formula	space group	system	method	volume per atom [Å³/atom]
Y<sub>3</sub>Si<sub>6</sub>N<sub>11</sub>	P4bm	biaxial ε<sub>∥</sub> = -1.5%, (001) plane	DFT-PBEsol	11.6
CdZn<sub>3</sub>STe<sub>3</sub>	Pm	biaxial ε<sub>∥</sub> = +2%, (001) plane	PET-OMat-S (machine-learned potential)	29.2